We ran RPA@r2SCAN on NiO2 (I41/amd) and found that its energy relative to the P3̄m1 phase is 266.5 meV atom⁻¹.